Within PBEsol on HSE06 geometries, Y at the Hf position paired with a missing O atom in ordered Hf0.5Zr0.5O2 (Pc, #7) (polar orthorhombic phase, Hf and Zr in alternate (001) planes, charge 0, spin 1/2, on the O site with 2 Hf and 1 Zr at a mean 2.11 Å, about C1 symmetry, nucleus: Y with 7 O at 2.21 to 3.02 Å, part of the defect, 3.8 Å from the atom with the most spin) (remark: the isotropic part lacks core polarization) is found to have an isotropic ⁸⁹Y hyperfine coupling a of -67.0 MHz and an axial ⁸⁹Y hyperfine coupling b (A∥ = a + 2b) of -5.64 MHz. Ca at the Y position paired with H in an interstitial position in cubic yttria (charge -1, spin 1/2, on the Y site with 6 O at a mean 2.28 Å, about C1 symmetry, nucleus: Y with 6 O at 2.24 to 2.33 Å and 1 H at 2.32 Å, 2.32 Å from the atom with the most spin) was studied in HSE06 hybrid DFT (remark: this charge is never the stable one; the isotropic part lacks core polarization), where its isotropic ⁸⁹Y hyperfine coupling a equals 9.56 MHz and its axial ⁸⁹Y hyperfine coupling b (A∥ = a + 2b) equals -0.36 MHz.